Compound; Symmetry; System; Method; Remark; Result
copper; Fm-3m, no. 225; A-type step on the (111) surface, unreconstructed monatomic step, vicinal (112) surface, terrace width 5.8 Å, Cu atom with coordination number 10 (cutoff 3.03 Å); DFT (PBEsol); -; "outward relaxation perpendicular to the vicinal surface relative to the bulk-terminated position 0.04 Å; mean signed deviation of bond lengths from their bulk values -0.1 %; centre of gravity of the occupied d states referenced to the Fermi energy -2.67 eV"
AlH2(acac) adsorbed on Al-terminated RuAl(100); -; acac: acetylacetonate; rev-vdW-DF2; -; "d_max(Al-O) within the adsorbate 1.92 Å; d_max(C-O) within the adsorbate 1.50 Å; d_max(Al-H) within the adsorbate 1.79 Å"
Si(100)-p(2×2) (clean, buckled dimers); -; "surface Si atom (bonded to 3 Si; 0.7 Å below the surface's top heavy atom; one of 4 alike)"; r2SCAN ΔSCF on r2SCAN+rVV10 geometries; -; initial-state Si 2p3/2 chemical shift referenced to the substrate signal 0.54 eV
the gas-phase dissociative ionization e⁻ + WF6(PMe3) → WF6 + PMe3⁺ + 2 e⁻; -; -; ωB97M-V//ωB97X-D3(BJ); not checked against measurements; 0 K thermochemical threshold energy 8.43 eV
a-HfO2 surface at a coverage of 6.7 OH/nm²; -; "band of the O-H stretch of hydrogen-bonded OH bonded to two Hf (the lower in wavenumber of 2 such; one mode per cell), supercell cross-section 1.2 nm²"; DFT (PBEsol); "not checked against measurements; one small patch, and a learned potential made the glass; rough, from few k-points"; in-plane infrared intensity Ix + Iy per cell 1000 km/mol
InGaZnO4 (amorphous, quench rate = 270 K/ps); -; "H atom (neighbours Zn at 1.59 Å (which has 3 O), In at 2.08 Å (5 O); nearest O at 2.71 and 2.75 Å) at an O vacancy holding two H (charge 0; as two H on metals; the missing O was bonded to 2 In and 2 Zn; nearest metals Zn at 1.8 Å, Zn at 2.0 Å, In at 2.2 Å, Ga at 3.4 Å and Ga at 3.5 Å)"; r2SCAN meta-GGA; "such values missed their lab check, which had only other elements; a learned potential made the glass; includes a lasting rearrangement of the glass"; "C_Q(²H) 0.063 MHz; quadrupolar asymmetry parameter ηQ 0.23"
clean (110) facet of W; -; "reaction Hacac → acac* + H* (by O-H scission; Hacac = acetylacetone (enol)), 1.13 nm² periodic slab, gas held at 10 Pa"; transition-state theory on optB88-vdW//r2SCAN+rVV10; "r2SCAN+rVV10 missed its lab check on sticking probabilities; with estimated vibrations"; "log₁₀ of the net reaction rate per surface site (s⁻¹) at 150 °C, side reactions ignored 4.3; log₁₀ of the net reaction rate per surface site (s⁻¹) at 250 °C, side reactions ignored 4.4; log₁₀ of the net reaction rate per surface site (s⁻¹) at 350 °C, side reactions ignored 4.3; log₁₀ of the net reaction rate per surface site (s⁻¹) at 450 °C, side reactions ignored 4.3"
(001)Si/SiO2 structure (model no. 3); -; "Si atom (bonded to 3 O at 1.61 to 1.64 Å and 1 Si at 2.40 Å; 1.2 Å from the defect's centre; 3.3 Å into the amorphous SiO2 from the interface) at an O vacancy (charge 0; 2.7 Å into the amorphous SiO2 from the interface) in a stack"; HSE06 ΔSCF; "atoms' shifts narrowly missed their lab check; one small model of the interface; the frozen core made Si's shifts 12% too large in test molecules"; Si 2p chemical shift relative to the same atom in the absence of the defect -0.72 eV
cubic rocksalt (B1) Al0.75Sc0.25N with 2.08% lanthanum substitution on the cation sublattice; -; fully relaxed, single Al35Sc12LaN48 SQS; DFT-LDA; the same calculation in HSE06 missed its lab check; calculated E_gap (counting any defect levels) 1.17 eV
(Be, Zr)-codoped w-AlN with Be on 16.7% and Zr on 16.7% of cation sites; -; fully relaxed, single Al32Be8Zr8N48 SQS; DFT (PBEsol); the same calculation in r2SCAN+rVV10 missed its lab check; "εxx^∞ (x ⊥ c) 5.54; extraordinary component of the high-frequency dielectric tensor, E ∥ c 5.79"
magnesium-doped ZrO2 in the polar Pca2_1 phase, Mg on 3.12% of cation sites with compensating V_O on 1.56% of O sites; -; (111) layer under equibiaxial strain of -1%, one Zr31MgO63 special quasi-random cell, domain-wall-free polarization reversal through the tetragonal phase; HSE06 on r2SCAN+rVV10 geometries; -; calculated E_gap (at the transition state) 5.36 eV
wurtzite GaN with Sc on 50% of the cation sites; -; stress-free, one quasi-random Ga24Sc24N48 cell; DFT (PBEsol); not checked against measurements; open-circuit longitudinal sound velocity along the c axis 6.39 km/s
Be-substituted rocksalt MgO (1 Be_Mg per 16-f.u. cell); -; Cm phase under -2% (001) epitaxial strain; r2SCAN+rVV10; not checked against measurements; "Be effective coordination number 3; maximum Be displacement from the ideal position 0.49 Å; maximum O displacement from the ideal position 0.14 Å"
solid Ni(C10H20N3S2)2 (C10H20N3S2 has SMILES CCN(CC)C(=S)N=C([S-])N(CC)CC); -; molecular crystal, sp. gr. P-1, Z(primitive) = 2; r2SCAN-D4//rev-vdW-DF2; "the same calculation in rev-vdW-DF2 missed its lab check on differences between like compounds; melting and decomposition are ignored; this method overstates metal-organics' vapor pressures, on average over tenfold; a very soft mode may overstate the entropy and pressure"; "log10(p_vap/Pa) at 25 °C -13.2; log10(p_vap/Pa) at 275 °C 2.5; log10(p_vap/Pa) at 325 °C 4.0; log10(p_vap/Pa) at 375 °C 5.3; T_sub(P_vap = 1 Torr) 539 K"
the gas-phase dissociative ionization e⁻ + TaCl2Br → TaClBr⁺ + Cl + 2 e⁻; -; -; B2GP-PLYP-D3(BJ)//ωB97X-D3(BJ); "not checked against measurements; a ground state's spin is unsure"; 0 K thermochemical threshold energy 12.36 eV
uncovered (110) face of molybdenum; -; "surface Mo atom (bonded to 10 Mo, and to Hf of the adsorbate; level with the adsorbate-free surface's top heavy atom) beside the adsorbed product of the step HfCl4 → HfCl3* + Cl*, coverage 0.89 × 10¹⁴ cm⁻²"; r2SCAN+rVV10; the product may have lower forms; "shortest Mo–Mo bond length 2.64 Å; longest Mo–Mo bond length 3.21 Å; Mo–Hf bond length to the adsorbate 2.75 Å"
a-InGaO (In:Ga = 1:5); -; "H atom (neighbours Ga at 1.68 Å (which has 4 O), In at 2.00 Å (5 O); nearest O at 2.52 and 2.54 Å; H at 2.20 Å) at an O vacancy holding two H (charge +1; as two H on metals; the missing O was bonded to 1 In and 3 Ga; nearest metals Ga at 2.1 Å, Ga at 2.3 Å, In at 2.3 Å, Ga at 2.9 Å and In at 3.6 Å)"; HSE06 on r2SCAN geometries; "a learned potential made the glass; the structure isn't a minimum in HSE06; this form is never the stable one in HSE06"; integrated s spin density within the atom's PAW sphere 0.018 electrons
amorphous In2O3; -; O atom (neighbours In at 2.12 Å (which has 5 O), In at 2.15 Å (6 O), In at 2.19 Å (5 O), In at 2.20 Å (5 O)), quenched, defect-free, sample ID 4; r2SCAN ΔSCF; "not checked against measurements; a learned potential made the glass"; EB(O 1s) − ⟨EB(O 1s, defect-free film)⟩ 0.50 eV
theta-alumina; -; F substitutional on O (F_O), charge 0, spin 1/2, on the O site with 3 Al at a mean 1.79 Å, about Cs symmetry, nucleus: F with 3 Al at 1.81 to 1.98 Å, part of the defect, 1.97 Å from the atom with the most spin; PBEsol on HSE06 geometries; this charge is never the stable one; net spin within the atom's Voronoi cell 0.104 electrons
appearance of F⁺ from gaseous C2F6 under electron impact (co-products: C2F5 + 2 e⁻); -; parent molecule: hexafluoroethane; CCSD(T)//ωB97X-D3(BJ); -; 0 K thermochemical threshold energy 22.70 eV
wet-etch step in which HF in water breaks the Si-C bond of the SiC or SiCO model cluster Si(OH)3-C(SiH3)3; -; 3 additional explicit water molecules, 1 M etchant, associative mechanism; ωB97M-V/SMD//B3LYP-D4; "this method missed its lab check; the change with temperature is unreliable; rough, as its top isn't a saddle"; "activation free energy at 80 °C (largest rise from the reactants or any earlier minimum) 118.8 kJ mol⁻¹; log10 of the per-bond transition state theory rate in s⁻¹ at 80 °C in 1 M etchant -4.7"
gas-phase dissociation α-terpinene⁺ → C10H15 (SMILES C[C](C)C1=CC=C(C)CC1) + H⁺; -; parent molecule: 1-isopropyl-4-methyl-1,3-cyclohexadiene; ωB97M-V//ωB97X-D3(BJ); not checked against measurements; energy of dissociation at 0 K 9.48 eV
tetragonal P42/nmc phase of ZrO2 with Gd (3.12% of cation sites) and Sc (3.12% of cation sites), charge-balanced by vacancies on 1.56% of the O sublattice; -; fully relaxed, single Zr30GdScO63 SQS; r2SCAN+rVV10; not checked against measurements; mean optical dielectric constant 5.05
the gas-phase dissociative ionization e⁻ + Si(O)H2 → SiH2⁺ + O + 2 e⁻; -; -; r2SCAN-D4//ωB97X-D3(BJ); not checked against measurements; 0 K thermochemical threshold energy 15.31 eV
amorphous In-Ga-Zn-O (In:Ga:Zn = 1:1:4); -; "O atom (of a hydroxyl; neighbours In at 2.27 Å (which has 6 O), In at 2.32 Å (6 O), In at 2.44 Å (5 O); H at 1.004 Å; 1.0 Å from the defect) at interstitial H (charge -1; as a hydroxyl; nearest metals Ga at 2.5 Å, In at 2.5 Å, In at 2.6 Å, In at 2.7 Å and Zn at 2.8 Å)"; LAK on r2SCAN geometries; "such values missed their lab check; a learned potential made the glass; it may ionize in a larger cell; metals trap two of the electrons, and in HSE06 such forms are almost never as stable as charge +1; includes a lasting rearrangement of the glass"; "¹⁷O quadrupole coupling C_Q (eQV_zz/h) -3.79 MHz; quadrupolar asymmetry parameter ηQ 0.40"
reaction Ti(N(CH3)2)3(Cp)* → Ti(N(CH3)2)3* + (Cp)* on Al-terminated Al3Ti(110); -; -; optB88-vdW//rev-vdW-DF2; "the same calculation in rev-vdW-DF2 missed its lab check; the barrier may be too low, as DFT didn't follow the whole path; DFT didn't follow the whole path"; "intrinsic activation energy of the surface step, from the adsorbed reactant 1.14 eV; ETS − E(gas-phase reactant) -0.09 eV"
Cu2 Sc1; I4/mmm, no. 139; -; TASK; not checked against measurements; "specific Sharvin conductance, (001) plane 0.454 ×10¹⁵ S/m²; specific Sharvin conductance, (100) plane 0.517 ×10¹⁵ S/m²; specific Sharvin conductance, (110) plane 0.558 ×10¹⁵ S/m²; specific Sharvin conductance, (101) plane 0.522 ×10¹⁵ S/m²; specific Sharvin conductance, (111) plane 0.553 ×10¹⁵ S/m²; ⟨G/A⟩ in the ballistic limit, averaged over all plane normals 0.523 ×10¹⁵ S/m²"
scandium-doped HfO2 in the polar Pca2_1 phase, Sc on 6.25% of cation sites with compensating V_O on 1.56% of O sites; -; (111) film, εxx = εyy = -1%, single SQS cell (Hf30Sc2O63); DFT-LDA; not checked against measurements; "mean static relative permittivity at constant strain 20.4; low-frequency dielectric constant along the growth direction at constant strain 20.8; mean optical dielectric constant 5.13; εaa(0) at fixed strain, a being the long axis 18.3; ε22^S (static) 21.9; κ along the polar axis c (static, fixed strain) 20.9"
F-43m InAs with [Te_As] = 1.1×10²¹ cm⁻³ (6.25% of As sites); -; neutral dopant repeated periodically, cell clamped at the dopant-free r2SCAN+rVV10 lattice, SO coupling ignored; LAK on r2SCAN geometries; "not checked against measurements; the sampled k-points may miss some valleys"; Fermi energy measured from the bottom of the conduction band 1.285 eV
short-circuited Pt(111)/wurtzite Al0.67Sc0.33N(0001)/Pt(111) capacitor; -; 8 cation planes thick, ordered alloy with zigzag chains of the rarer cation, fcc Pt strained to fit the film, abrupt single-domain model, with 1/3 N removed and 1/3 O added for each outermost cation at its top interface, polarized toward the top interface, at the interface that the polarization points away from; r2SCAN+rVV10; not checked against measurements; "N_contacts/A for N(film)–Pt(electrode) 10.9 per nm²; minimum N(film)–Pt(electrode) interatomic distance d_min 2.09 Å; interatomic distance averaged over N(film)···Pt(electrode) contacts 2.13 Å; N_contacts/A for Sc(film)–Pt(electrode) 14.5 per nm²; minimum Sc(film)–Pt(electrode) interatomic distance d_min 2.65 Å; interatomic distance averaged over Sc(film)···Pt(electrode) contacts 3.31 Å"
a-InZnO (In:Zn = 1:2); -; "Zn atom (bonded to 5 O; 3.51 Å from the defect) at interstitial H (charge +1; as a hydroxyl; nearest metals Zn at 2.5 Å, In at 2.5 Å, In at 2.7 Å, In at 2.7 Å and In at 2.8 Å)"; LAK on r2SCAN geometries; "such values missed their lab check; a learned potential made the glass"; nuclear quadrupole coupling constant C_Q of ⁶⁷Zn 7.9 MHz
amorphous In-Ga-Zn-O (In:Ga:Zn = 1:3:6); -; "O atom (neighbours Ga at 1.92 Å (which has 3 O), Zn at 1.95 Å (4 O), Zn at 2.09 Å (4 O), Zn at 2.11 Å (4 O); 2.79 Å from the defect) at an O vacancy (charge +1; the missing O was bonded to 1 In, 2 Ga and 1 Zn; nearest metals Ga at 1.7 Å, Zn at 2.2 Å, In at 2.6 Å, Ga at 2.8 Å and Ga at 3.1 Å)"; r2SCAN meta-GGA; "not checked against measurements; a learned potential made the glass; this form is never the stable one in HSE06"; "isotropic ¹⁷O hyperfine constant a_iso -89.0 MHz; ¹⁷O hyperfine principal value (smallest in magnitude) -78.0 MHz; principal ¹⁷O HFCC (middle in magnitude) -78.0 MHz; ¹⁷O hyperfine coupling Azz (largest-magnitude principal value) -112 MHz"